DFT results

Compound; Symmetry; Case; Functional; Mean distance to the nearest neighbour [Å]; Height between the outermost atoms [Å]; Lattice constant a [Å]; Lattice constant b [Å]
MoVS4; No. 51; isolated sheet, thickness 1 layer; PBE+D3(BJ); 2.357; 3.069; 3.151; 5.472